First-principles data

B2SO6 (space group R32)
functional: r2SCAN+rVV10
computed band gap: 6.9 eV

MgV3O4 (space group I4/mmm), neutral vanadium vacancy, V-rich
functional: r2SCAN+U
formation energy: 0.6 eV

Co5Al3Ge2 (space group R-3m), neutral Co vacancy
functional: r2SCAN meta-GGA
change of the net moment by a vacancy: -0.46 μB

TlBi5B10O24 (space group P2_1), (100) face
functional: HSE06, as a correction to r2SCAN+rVV10
ionisation energy by HSE06: 8.87 eV

GaAsO3 (space group P-1), (001) face
functional: r2SCAN+rVV10
ionization potential: 6.5 eV

CuInTa2S4 (space group P3m1)
functional: r2SCAN+rVV10
formation energy: -1.0 eV per atom

Ba2YAgO3Te (space group P-42_1m)
functional: SCAN
density: 6.29 g/cm³

ZrMnZn4 (space group F-43m), (100) face
functional: r2SCAN meta-GGA
surface energy: 1.4 J/m²

beta-plumbous oxide (space group Pbcm), (100) face, against: water
functional: band alignment in G0W0 (on r2SCAN's bands)
ionisation energy by G0W0: 5.83 eV
electron affinity by G0W0: 2.72 eV
margin for making hydrogen at pH 7 by G0W0: 1.31 eV
margin for making oxygen at pH 7 by G0W0: 0.58 eV
limiting margin for splitting neutral water by G0W0 at the most stable face: 0.58 eV

CuHgZnBeAlTe5 (space group C2)
functional: DD-RSH-CAM with spin-orbit coupling
computed band gap: 2.0 eV

Ge2Ir4O3 (space group P-1)
functional: r2SCAN meta-GGA
formation energy: -0.6 eV per atom

Ca2NiPdGe2 (space group P-4m2)
functional: r2SCAN meta-GGA
density: 5.35 g/cm³
energy above competing phases: 97 meV/atom
cohesive energy: 4.07 eV/atom
states at Fermi level: 0.67 per eV per atom

Li4Sr3Ge2N6 (space group Cm)
functional: r2SCAN meta-GGA
formation energy: -0.7 eV per atom

AgSc3S4Cl2 (space group P1)
functional: the study of doping limits (r2SCAN, against HSE06's band edges)
n-type doping limit below the conduction-band bottom: 1.16 eV

LiInI2 (space group I-42d), (213) surface
functional: r2SCAN+rVV10
remark: perhaps lowered by a distortion
surface energy: 0.2 J/m²

BeZnP4 (space group P4_3), (111) face
functional: r2SCAN meta-GGA
remark: may be polar
surface energy: 1.0 J/m²

Ba3ScHfZrO8F (space group Imma)
functional: HSE06 hybrid DFT
computed least direct gap: 5.07 eV
density: 6.62 g/cm³
energy above competing phases: 9 meV/atom

CsBaSrLaMg8Al8N16 (space group I-4), (310) face
functional: r2SCAN meta-GGA
remark: may be polar
surface energy: 1.6 J/m²

α-trigermanium tetranitride, ion: Cu, by: interstitial, directions: 1
functional: r2SCAN (on a learned potential's structures, which DFT didn't relax again where its forces were small, with any size correction from that potential's own relaxations)
migration barrier for interstitial Cu along the easiest path: 3.56 eV

Ba2La5As3S4 (space group R-3m)
functional: r2SCAN meta-GGA
volume: 29 Å³ per atom

ReSbSiO8 (space group C222_1), (010) face
functional: HSE06, as a correction to r2SCAN+rVV10
ionisation energy by HSE06: 9.20 eV
electron affinity by HSE06 at the most stable face: 5.16 eV

PdAu3S4 (space group Cmmm)
functional: r2SCAN meta-GGA
formation energy: -0.1 eV per atom

CdIn2GeP4 (space group I-42m)
functional: r2SCAN+rVV10
net magnetic moment: 0.0 μB per atom

CuNb3O8 (space group P2_1/m), (001) face
functional: r2SCAN+U+rVV10
ionization potential: 6.7 eV